DFT results

| crystal | system | functional | ⁶⁷Zn electric quadrupole coupling e²qQ/h [MHz] | net unpaired spin inside the atomic Voronoi polyhedron [electrons] |
|---|---|---|---|---|
| zinc monoxide | Mo_Zn, charge +3, spin 1/2, about Cs symmetry, nucleus: Zn with 4 O at 1.95 to 2.09 Å, 3.46 Å from the atom with the most spin, mean of 2 alike | PBEsol on HSE06 geometries | 18.1 | 0.009 |